Computed values

SiOCH, modeled as methylated amorphous SiO2 with 2.8 Si-CH3 and 1.4 OH per nm², inhibitor layer of acetylacetone (enol) (bound by Hacac + OH* → C5H7O2* + H2O), 1.45 nm² supercell
functional: optB88-vdW//r2SCAN+rVV10
remark: r2SCAN+rVV10 missed its lab check on layers' densities and losses; another form might fill its gaps; one patch of a glass that a learned potential made; the slab may have a lower form; this layer may not form
areal density at saturation (limit: no sites left, or further molecules bound more than 0.8 eV less strongly than the first): 0.7 molecules per nm²

bare Mo(110) slab, inhibitor layer of pinacolborane (bound by HBpin → BC6H12O2* + ½ H2), 1.54 nm² supercell
functional: RPBE//r2SCAN+rVV10
remark: r2SCAN+rVV10 missed its lab check on layers' densities and losses; this form may be reached only by further steps
areal density at saturation (limit: no sites left, or further molecules bound more than 1.8 eV less strongly than the first): 2.6 molecules per nm²